First-principles data

When the Pb2STe (11-20) surface [R-3m, #166] (d_slab = 4.4 Å) is calculated with DFT-LDA, the calculated smallest direct gap is 1.611 eV.
We ran HSE on the B1 lead selenide (1 1 0) surface (d_slab = 13.2 Å) and found that its calculated smallest direct gap is 1.515 eV. In the lab, bulk PbSe (rocksalt, Fm-3m) shows a smallest direct gap of 0.29 eV (300 K, direct).
When the ilmenite lithium niobate (0001) surface (d_slab = 4.7 Å) is calculated with HSE06@PBE, the calculated smallest direct gap is 6.050 eV. When bulk LiNbO3 (R3c) is measured, the smallest direct gap is 4.3 eV (single crystal, 298 K, direct transition).
We ran HSEsol on the In2GaAs3 (11-20) surface [P3m1, #156] (d_slab = 8.4 Å) and found that its calculated smallest direct gap is 1.596 eV.
We ran PBEsol+D3(BJ) on the CdZn2S2Se (1 0 0) surface [I-4m2, #119] (d_slab = 7.9 Å) and found that its calculated smallest direct gap is 1.784 eV.
When the (001) surface of Ruddlesden-Popper Ba2PbO4 [I4/mmm] (6.6 Å film) is calculated with PBE+D3(BJ), the calculated smallest direct gap is 1.893 eV.
We ran HSE06@PBE on the Ag2BrI (11-20) surface [R3m, #160] (d_slab = 4.5 Å) and found that its calculated smallest direct gap is 3.243 eV.
We ran DFT-LDA on the In2GaP2As (1 0 0) surface [Imm2, #44] (d_slab = 4.2 Å) and found that its calculated smallest direct gap is 1.852 eV.
When a sheet of 4H-tin disulfide (5L) is calculated with r2SCAN+rVV10, the calculated smallest direct gap is 1.802 eV. In the lab, bulk SnS2 (CdI2 type (C6), P-3m1) shows a smallest direct gap of 2.88 eV (direct transition, optical absorption).
When a sheet of Ge2SeTe [Pmc2_1, #26] (1 ML) is calculated with HSE06@PBE, the calculated smallest direct gap is 1.225 eV.
We ran HSE06@PBE on a (100) film of RbGaF4 (thickness ≈ 7 Å, indices referred to the ordered cell, Cl substituted for the outermost F) and found that its calculated smallest direct gap is 6.876 eV.
We ran GLLB-SC on the MgZnSe2 (10-10) surface [P6_3mc, #186] (d_slab = 3.6 Å) and found that its calculated smallest direct gap is 4.301 eV.